According to PBE0, MgAu2SiTe4 [I-42m] has a theoretical smallest direct gap of 1.306 eV.